Simulation summary

When delafossite copper indium oxide in R$\bar{3}$m is calculated with hybrid DFT (HSE06), the computed band gap is 1.69 eV. When Mg2PtGe in P63/mmc is calculated with DFT (r2SCAN), the formation energy is -0.61 eV/atom.